Calculations on the (0001) face of trigonal SrGaGeH in #156 with r2SCAN+rVV10 (remark: may be polar) yield a specific surface energy of 0.83 J m-2.
Calculations on the (10-14) surface of AgAu31S16 in R-3m with DFT (r2SCAN) (remark: may be polar) yield a specific surface energy of 0.54 J m-2.
With DFT (r2SCAN), we obtain for the (130) surface of Nb3AlC in Cmcm a specific surface energy of 2.27 J m-2.
Calculations on the (001) face of orthorhombic W3MnB4 in #25 with DFT (r2SCAN) yield a specific surface energy of 2.59 J m-2.
Calculations on the (111) face of spinel CoCr2O4 with r2SCAN+U yield a specific surface energy of 2.15 J m-2.
Calculations on the (012) face of triclinic AgZn3InS5 in #1 with DFT (r2SCAN) yield a specific surface energy of 0.45 J m-2.
With DFT (r2SCAN), we obtain for the (10-10) face of hexagonal BaMg2Au3 in #191 a specific surface energy of 0.65 J m-2.
Calculations on the (20-21) surface of Ti3Mn2Rh in P-3m1 with DFT (r2SCAN) yield a specific surface energy of 2.22 J m-2.
Calculations on the (010) face of triclinic La7Ta8VO8N16 in #1 with DFT (r2SCAN) (remark: may be polar) yield a specific surface energy of 1.41 J m-2.
Calculations on the (112) face of tetragonal ZrCoGa5 in #123 (spin polarization neglected) with DFT (PBEsol) yield a specific surface energy of 1.17 J m-2.
With DFT (PBEsol), we obtain for the (11-20) face of hexagonal LaMgPd in #189 a specific surface energy of 0.98 J m-2.
With DFT (r2SCAN), we obtain for the (111) surface of Ag3Sn2Ge3P6 in I-43m (remark: may be polar) a specific surface energy of 0.86 J m-2.